DFT results

At the r2SCAN meta-GGA level, the (001) surface plane of MoGaAl in #141 shows a work function of 4.38 eV. At the r2SCAN meta-GGA level, the (101) surface plane of TaIrGe in #62 shows a work function of 4.34 eV. At the r2SCAN meta-GGA level, the (210) surface plane of Sc2Os in #62 shows a work function of 3.54 eV. At the r2SCAN meta-GGA level, the (131) surface plane of LaAl3 in #63 shows a work function of 3.90 eV. According to r2SCAN meta-GGA, the (10-12) surface plane of Ir3Be2Al in #164 has a work function of 4.60 eV. At the r2SCAN meta-GGA level, the (011) surface plane of NaPd3Si2 in #74 shows a work function of 3.28 eV. According to r²SCAN+rVV10, the (001) surface plane of ThCo in #141 (non-spin-polarized) has a work function of 2.75 eV. At the r2SCAN meta-GGA level, the (21-30) surface plane of Co2NbAl in #194 shows a work function of 4.47 eV. At the r2SCAN meta-GGA level, the (110) surface plane of NiGaGe in #216 (non-spin-polarized) shows a work function of 4.75 eV. At the r2SCAN meta-GGA level, the (114) surface of W3BeB3 in Cmcm shows a work function of 4.59 eV. At the r²SCAN+rVV10 level, the (0001) surface plane of Mg8Bi7 in #164 shows a work function of 4.25 eV. At the r²SCAN+rVV10 level, the (100) surface of Ba3AlN3 in P21/c shows a work function of 1.85 eV. At the r2SCAN meta-GGA level, the (100) surface plane of BaPdAl in #198 shows a work function of 3.01 eV. According to RPBE, the (2-1-11) surface plane of Ni2Pt7 in #162 has a work function of 5.34 eV. At the r2SCAN meta-GGA level, the (210) surface plane of TiNiGe in #62 (non-spin-polarized) shows a work function of 4.58 eV. At the r²SCAN+rVV10 level, the (310) surface of LiRh8CuIn10 in P4/m shows a work function of 4.54 eV.